First-principles data

| compound | space group | case | method | result |
|---|---|---|---|---|
| CuAuGeSe3 | Cc | - | r2SCAN+rVV10 | calculated min. direct gap 0.65 eV |
| Ti$_{2}$Rb$_{4}$NH$_{2}$OF$_{15}$ | P1 | - | HSE06 hybrid DFT | calculated min. direct gap 5.01 eV |
| RuBiO$_{4}$ | P2/c | - | HSE06 hybrid DFT | calculated min. direct gap 1.48 eV |
| MoMnKO$_{4}$F | Pna2$_{1}$ | - | HSE06 hybrid DFT | calculated min. direct gap 3.41 eV; calculated E$_{g}$^SOC 3.41 eV |
| WZnN$_{2}$ | P3m1 | - | HSE06 hybrid DFT | calculated min. direct gap 1.84 eV |
| IrSbP | Pbca | - | HSE06 hybrid DFT | calculated min. direct gap 1.34 eV; calculated E$_{g}$^SOC 1.29 eV |
| WMoO6 | I212121 | - | HSE06 hybrid DFT | calculated min. direct gap 4.00 eV; mass per unit volume 4.67 g/cc; formation energy with respect to competing phases 29 meV atom⁻¹ |
| Be$_{6}$Mo$_{2}$C$_{5}$ | R$\bar{3}$m | - | HSE06 hybrid DFT | calculated min. direct gap 0.42 eV |
| SnRh$_{2}$ZnO$_{6}$ | Cm | NM calculation | r2SCAN+rVV10 | calculated min. direct gap 1.18 eV |
| Li$_{7}$SbS$_{2}$ | Imm2 | - | HSE06 hybrid DFT | calculated min. direct gap 1.65 eV; calculated E$_{g}$^SOC 1.63 eV |
| AlMgLiP$_{2}$ | F$\bar{4}$3m | - | r2SCANh | calculated min. direct gap 2.20 eV; mass per unit volume 2.10 g/cc; formation energy with respect to competing phases 44 meV atom⁻¹ |
| TiO$_{4}$C | P2$_{1}$/c | - | r2SCAN+rVV10 | calculated min. direct gap 2.63 eV |